Simulation summary

At the DFT (r2SCAN) level, S migration by the interstitial mechanism in WC (P-6m2) (at rest S takes a site of C and pushes that atom out, at the highest saddle for diffusion within the (001) plane, S next to 3 C and 2 W) shows a minimum S-C distance of 1.71 Å, a minimum S-W distance of 2.22 Å, a shortest distance from S to any C site of the undistorted host lattice of 1.35 Å and a jump length λ of the sulfur atom of 1.02 Å.